r2SCAN with the gap of HSE06, with independent particles gives AgAsS2 (Pnma) a largest principal refractive index in the long-wavelength limit of 3.41 and a single-oscillator energy E_0 of 3.9 eV.
r2SCAN with the gap of HSE06, with independent particles predicts that Al2SiTe (Pna2_1) has a largest principal refractive index in the long-wavelength limit of 3.10 and a single-oscillator energy E_0 of 4.2 eV.
r2SCAN with the gap of HSE06, with independent particles predicts that AgGaOS (P21/c) has a largest principal refractive index in the long-wavelength limit of 2.34 and a single-oscillator energy E_0 of 5.7 eV.
r2SCAN with the gap of HSE06, with independent particles gives alumotantite (aluminum orthotantalate) a largest principal refractive index in the long-wavelength limit of 2.10 and a single-oscillator energy E_0 of 8.7 eV.
r2SCAN+rVV10 with the gap of HSE06, with independent particles predicts that Mg3Al2S6 (R3) has a largest principal refractive index in the long-wavelength limit of 2.04 and a single-oscillator energy E_0 of 7.7 eV.
r2SCAN with the gap of HSE06, with independent particles gives Sr2LaTa3O11 (Immm) a largest principal refractive index in the long-wavelength limit of 2.03 and a single-oscillator energy E_0 of 9.0 eV.
r2SCAN with the gap of HSE06, with independent particles predicts that wurtzite gallium(III) antimonide has a largest principal refractive index in the long-wavelength limit of 3.64 and a single-oscillator energy E_0 of 3.0 eV.
r2SCAN+rVV10 with the gap of G0W0 from r2SCAN, with independent particles gives Ba2CdS3 (Pnma) (gap: G0W0) a largest principal refractive index in the long-wavelength limit of 2.20 and a single-oscillator energy E_0 of 7.2 eV.
r2SCAN with the gap of HSE06, with independent particles gives KScGe2O6 (C2/c) a largest principal refractive index in the long-wavelength limit of 1.78 and a single-oscillator energy E_0 of 10.8 eV.
r2SCAN with the gap of HSE06, with independent particles gives Ba2LuNbO6 (Fm-3m) a largest principal refractive index in the long-wavelength limit of 2.08 and a single-oscillator energy E_0 of 8.8 eV.
r2SCAN with the gap of G0W0 from r2SCAN, with independent particles gives Rb2CdSnTe4 (I-42m) (gap: G0W0) a largest principal refractive index in the long-wavelength limit of 2.60 and a single-oscillator energy E_0 of 4.9 eV.
r2SCAN with the gap of HSE06, with independent particles gives brownmillerite-type C2A a largest principal refractive index in the long-wavelength limit of 1.76 and a single-oscillator energy E_0 of 11.8 eV.
r2SCAN with the gap of HSE06, with independent particles gives Sr4In2O7 (P2_1/c) a largest principal refractive index in the long-wavelength limit of 1.91 and a single-oscillator energy E_0 of 8.2 eV.
r2SCAN with the gap of HSE06, with independent particles gives AgTaO3 (Pm-3m) a largest principal refractive index in the long-wavelength limit of 2.26 and a single-oscillator energy E_0 of 7.5 eV.
r2SCAN with the gap of HSE06, with independent particles gives SrGe4O9 (P321) a largest principal refractive index in the long-wavelength limit of 1.76 and a single-oscillator energy E_0 of 11.4 eV.
r2SCAN with the gap of HSE06, with independent particles gives SrLa4Si3O13 (P6_3) a largest principal refractive index in the long-wavelength limit of 1.82 and a single-oscillator energy E_0 of 11.6 eV.